Computed values

According to LAK on r2SCAN geometries, an O atom (bonded to 1 In, 1 Ga and 1 Zn; 2.84 Å from the defect) at an O vacancy holding one H (charge -1; as H on metal; the missing O was bonded to 1 In, 1 Ga and 2 Zn; nearest metals Ga at 1.9 Å, Zn at 2.4 Å, Zn at 2.5 Å, In at 2.9 Å and Ga at 3.4 Å) in a-InGaZnO₄ model prepared by cooling at 270 K/ps (remark: such values missed their lab check; a learned potential made the glass; it may ionize in a larger cell; metals trap two of the electrons, and in HSE06 such forms are almost never as stable as charge +1) has a ¹⁷O quadrupole coupling constant (C_Q) of 4.63 MHz.